Calculated properties

Sr2HfTiO6 (Amm2) (-1.5% biaxial strain in the (001) plane) was studied in r²SCAN (remark: doubtful), where its harmonic mean of the directional hole effective masses equals 1.454 m_e.